First-principles data

Calculations on TiWVC$_3$ (P3m1) (+0.5% isotropic strain within the (10-10) plane) with r2SCAN meta-GGA yield a lowest ω$_{opt}$(Γ) (< 0 if imaginary) of 100.1 1/cm.